{"compound": "HfTi5In6", "space_group": "Immm, no. 71", "system": "Va_In^0 (next to 2 Hf, 4 In and 6 Ti), 36-atom supercell", "method": "DFT-r2SCAN", "mean outward shift of the defect site's first shell of neighbours [Å]": -0.035, "largest shift of a host atom [Å]": 0.127}
{"compound": "YZn6Ga2", "space_group": "P4/mmm, no. 123", "system": "Ga_Y^0, 36-atom supercell", "method": "DFT-r2SCAN", "mean outward shift of the defect site's first shell of neighbours [Å]": 0.001, "largest shift of a host atom [Å]": 0.035}